## ordered Cd₀.₇₅Zn₀.₂₅S (Cc, no. 9), neutral S vacancy (V_S) (site 2 of 4), 32-atom supercell, referenced to the pure elements
r2SCAN results
ΔEf: 2.97 eV